Computed values

Ba4CaZnSe2O12 (R-3m) by DFT (r2SCAN) -> volume per atom 13.2 Å^3/atom
LiRh2Al(110) (Fm-3m) by DFT (r2SCAN) -> specific surface energy 1.93 J/m^2
CuPt-ordered In0.5Ga0.5P (R3m) by G0W0@r2SCAN (with r2SCAN's spin-orbit coupling added) -> calculated difference between the direct and fundamental band gaps (G0W0+SOC) 0.00 eV
TiTaFeCoAs2 (P21/m), (20-1) surface by DFT (r2SCAN) -> specific surface energy 2.02 J/m^2
Sr3TiGe2O9 (P-3m1), Na dopant on a Sr site (Na(Sr)) by r2SCAN, against HSE06's band edges -> depth of the impurity acceptor level above the top of the valence band 0.43 eV, depth ΔE of the deepest defect level from the closer of E_c and E_v 0.43 eV
LiPa3O8 (Pm-3m) by DD-r2SCANH with spin-orbit coupling -> energy by which the lowest direct gap exceeds the band gap with the DD-r2SCANH functional 0.09 eV
Bi2Se2S (Pnma) by r2SCAN+rVV10 -> E_form -0.43 eV per atom
MgO (I-43m) by r2SCAN0 -> calculated E_g 6.29 eV; vs measured: MgO (phase not stated): band gap 7.8 eV (bulk value, approximate)